Simulation summary

* bare Mo(110), surface Mo atom (bonded to H and 10 Mo, and to C of the adsorbate; level with the adsorbate-free surface's top heavy atom) beside intact adsorbed CH2, coverage 0.89 per nm²: RPBE ΔSCF on r²SCAN+rVV10 geometries core-level Mo 3d5/2 binding energy (from the Fermi level, calibrated to one measured line) 227.86 eV, core-level Mo 3d5/2 binding-energy shift (relative to the substrate's own line) -0.04 eV